Compound	Theory	Remark	ΔE_rxn (species adsorbed separately) [eV]
the reaction CHC(C)C(CH3)CO* → CCC(CH3)CO* + CH* on Ru(10-15)	r2SCAN+rVV10//rev-vdW-DF2	not checked against measurements	-0.46
the reaction CH3O* → CH3* + O* on Mo(321)	r2SCAN+rVV10//rev-vdW-DF2	not checked against measurements	-1.53